DFT results

crystal & space group & functional & remark & heat of formation [eV atom⁻¹] \\
\hline
Ni3In2Bi & P63/mmc & r2SCAN meta-GGA & - & -0.10 \\
Y$_2$NiZn & P2$_1$/m & OFR2 & doubtful: it includes the strain energy of another functional's geometry & -0.37 \\